Simulation summary

## Ga-Zn-O in the amorphous phase (Ga:Zn at. ratio 1:1), O atom (bonded to 1 Ga and 3 Zn at 1.87 to 2.13 Å), non-defective cell, melt-quench realization 5
LAK on r2SCAN geometries results
remark: such values missed their lab check; a learned potential made the glass
¹⁷O quadrupole coupling C_Q (eQV_zz/h): -3.59 MHz